DFT results

TASK gives tetragonal Al4PdRh in P4/nmm, #129 (2 + 2 superlattice) a density of states N(E) averaged over approximately EF ± 0.4 eV of 0.370 states/eV per atom.